transition-state theory on optB88-vdW//r2SCAN+rVV10 gives the reaction O-H* + HfCl4 → O-HfCl3* + HCl at a full inhibitor layer of bis(dimethylamino)dimethylsilane (bound by SiMe2(NMe2)2 + H* → SiC4H12N* + C2H7N; 1.8 per nm²), less one molecule per cell, on amorphous Al₂O₃ film surface with an areal OH density of 7.2/nm² (1.11 nm² slab cell, gas phase at 10 Pa) (remark: not checked against measurements; one patch of a glass that a learned potential made; the slab has a lower form; with estimated vibrations) a log10 of the net turnover frequency in s⁻¹ at 150 °C, neglecting competing reactions of 1.9, a log10 of the net turnover frequency in s⁻¹ at 250 °C, neglecting competing reactions of 3.8 and a log10 of the net turnover frequency in s⁻¹ at 350 °C, neglecting competing reactions of 4.1. transition-state theory on optB88-vdW//r2SCAN+rVV10 predicts that the reaction CoCp(CO)2 → Co(C5H5)(CO)* + CO* (CoCp(CO)2 = dicarbonyl(cyclopentadienyl)cobalt) on clean W(110) (1.13 nm² slab cell, gas phase at 10 Pa) (remark: r2SCAN+rVV10 missed its lab check on sticking probabilities; an upper limit; no saddle was found; the adsorbed molecule has a nearly broken bond) has a log10 of the net turnover frequency in s⁻¹ at 150 °C, neglecting competing reactions of 4.3, a log10 of the net turnover frequency in s⁻¹ at 250 °C, neglecting competing reactions of 4.2, a log10 of the net turnover frequency in s⁻¹ at 350 °C, neglecting competing reactions of 4.2 and a log10 of the net turnover frequency in s⁻¹ at 450 °C, neglecting competing reactions of 4.2. transition-state theory on optB88-vdW//r2SCAN+rVV10 gives the reaction HfI4 → HfI4* (between the inhibitors) at a full inhibitor layer of ethanol (bound by EtOH → C2H5O* + ½ H2; 5.7 per nm²), less one molecule per cell, on bare Ru(0001) (1.57 nm² cell, gas at 10 Pa) (remark: not checked against measurements; from a constrained structure, not a true saddle; the inhibitors move aside, over an unknown barrier; the top may be a constrained point on the way into the layer; with estimated vibrations) a log10 of the net turnover frequency in s⁻¹ at 150 °C, neglecting competing reactions of 3.8, a log10 of the net turnover frequency in s⁻¹ at 250 °C, neglecting competing reactions of 2.9 and a log10 of the net turnover frequency in s⁻¹ at 350 °C, neglecting competing reactions of 2.2. transition-state theory on HSE06-D3(BJ)//r2SCAN+rVV10 gives the reaction HfCl4 → HfCl3* + Cl* at a full inhibitor layer of (dimethylamino)trimethylsilane (bound by SiMe3(NMe2) → SiC3H9* + C2H6N*; 0.8 per nm²) on bare amorphous HfO₂ surface (1.19 nm² slab cell, gas phase at 10 Pa) (remark: not checked against measurements; from a constrained structure, not a true saddle; one patch of a glass that a learned potential made; the product can fall back, so it assumes a further step that takes 1 s; with estimated vibrations) a log10 of the net turnover frequency in s⁻¹ at 150 °C, neglecting competing reactions of 2.8, a log10 of the net turnover frequency in s⁻¹ at 250 °C, neglecting competing reactions of 2.3 and a log10 of the net turnover frequency in s⁻¹ at 350 °C, neglecting competing reactions of 1.9. transition-state theory on ωB97M-V//r2SCAN+rVV10 predicts that the reaction O-[C5H13O2Si]* + HfCl4 → O-HfCl3* + [C5H13O2Si]Cl at a full inhibitor layer of trimethoxy(propyl)silane (bound by Si(nPr)(OMe)3 + H* → SiC5H13O2* + CH4O; 2.8 per nm²), less one molecule per cell, on amorphous SiO₂ film surface with an areal OH density of 4.1/nm² (1.45 nm² slab cell, gas phase at 10 Pa) (remark: not checked against measurements; an unconfirmed saddle; one patch of a glass that a learned potential made; the separated products may be too high; the slab has a lower form; with estimated vibrations) has a log10 of the net turnover frequency in s⁻¹ at 150 °C, neglecting competing reactions of -11.2, a log10 of the net turnover frequency in s⁻¹ at 250 °C, neglecting competing reactions of -6.9 and a log10 of the net turnover frequency in s⁻¹ at 350 °C, neglecting competing reactions of -5.6. transition-state theory on ωB97M-V//r2SCAN+rVV10 predicts that the reaction [C5H7O2]* + HfCp(OMe)3 → OMe* + [C5H7O2]Hf(C5H5)(OMe)2 (HfCp(OMe)3 = (cyclopentadienyl)trimethoxohafnium) at a full inhibitor layer of acetylacetone (enol) (bound by Hacac + NH2* → C5H7O2* + NH3; 3.4 per nm²), less one molecule per cell, on amorphous Si₃N₄ film surface with NH₂ and NH site densities of 4.3 and 4.3 nm⁻², respectively (1.16 nm² slab cell, gas phase at 10 Pa) (remark: not checked against measurements; an unconfirmed saddle; its edge-sharing tetrahedra may be unusually reactive; one patch of a glass that a learned potential made; the slab has a lower form; with estimated vibrations) has a log10 of the net turnover frequency in s⁻¹ at 150 °C, neglecting competing reactions of -27.8, a log10 of the net turnover frequency in s⁻¹ at 250 °C, neglecting competing reactions of -23.6 and a log10 of the net turnover frequency in s⁻¹ at 350 °C, neglecting competing reactions of -20.8. transition-state theory on rev-vdW-DF2//r2SCAN+rVV10 predicts that the reaction WOCl4 → WOCl3* + Cl* on bare TiN(100) slab (1.16 nm² slab cell, gas phase at 10 Pa) (remark: this method missed its lab check on sticking probabilities; the product can fall back, so it assumes a further step that takes 1 s) has a log10 of the net turnover frequency in s⁻¹ at 150 °C, neglecting competing reactions of 0.2, a log10 of the net turnover frequency in s⁻¹ at 250 °C, neglecting competing reactions of 0.2, a log10 of the net turnover frequency in s⁻¹ at 350 °C, neglecting competing reactions of 0.2 and a log10 of the net turnover frequency in s⁻¹ at 450 °C, neglecting competing reactions of 0.2. transition-state theory on ωB97M-V//r2SCAN+rVV10 gives the reaction O-H* + MoO2Cl2 → O-MoO2Cl* + HCl at a full inhibitor layer of trimethoxy(propyl)silane (bound by Si(nPr)(OMe)3 + H* → SiC5H13O2* + CH4O; 2.3 per nm²) on hydroxylated monoclinic ZrO2(-111), with 4.5 bridging OH per nm² (1.33 nm² cell, gas at 10 Pa) (remark: not checked against measurements; no saddle was found; other bonds change too; the products lie above the transition state; with estimated vibrations) a log10 of the net turnover frequency in s⁻¹ at 250 °C, neglecting competing reactions of -4.7, a log10 of the net turnover frequency in s⁻¹ at 400 °C, neglecting competing reactions of -3.7 and a log10 of the net turnover frequency in s⁻¹ at 550 °C, neglecting competing reactions of -3.0.